DFT results

- AlH3 (Pnnm): r2SCAN Al–H nearest-neighbor distance 1.68 angstrom
- C13H14O7 (C2/c): r2SCAN+rVV10 c-axis hole effective mass 12 m0, hole effective mass along b 41 m0
- Ca4RhGa3 (Pmm2): r2SCAN (remark: metallic, and in good metals electrons carry most of the heat) ratio of bulk to shear moduli (K/G) 2.01, longitudinal sound velocity 4.21 km/s, shear sound velocity 2.30 km/s, average sound speed v_avg 2.57 km/s, ΘD 261 K, minimum lattice contribution to the thermal conductivity 0.57 W/mK
- YMgAg (P-62m): r2SCAN plasma energy ħω_p 3.86 eV, root mean square (RMS) electron velocity on the Fermi surface 4.12 ×10⁵ m/s, ρ0λ product 15.2 ×10⁻¹⁶ Ω m², ħω_p,min 3.34 eV, largest principal value of ωp 4.72 eV, resistivity scaling figure of merit ρλ for the best axis 9.30 ×10⁻¹⁶ Ω m²
- RbNaUBr6 (P-31c): r2SCAN+U magnitude of the Na quadrupole coupling constant 0.168 MHz, highest-frequency Na NQR line 0.084 MHz, EFG tensor eigenvalue Vzz for Br 9.40 ×10²¹ V/m², EFG asymmetry (Br) 0.43, magnitude of the Br quadrupole coupling constant 70.2 MHz, highest-frequency Br NQR line 36.1 MHz
- Sc2Zn2Ge3 (C2/m): r2SCAN L* value 76, colour parameter a* 2, colour coordinate b* 0.00, CIE 1976 a,b chroma 2
- Ba6Cu2Sn7 (C2/m): r2SCAN EFG tensor eigenvalue Vzz for Cu -2.00 ×10²¹ V/m², EFG asymmetry (Cu) 0.08, magnitude of the Cu quadrupole coupling constant 10.6 MHz, highest-frequency Cu NQR line 5.31 MHz
- La6InAl (P4/mmm): r2SCAN mean Bader effective charge QB of La 0.55 e, mean Bader effective charge QB of In -1.70 e, mean Bader effective charge QB of Al -1.62 e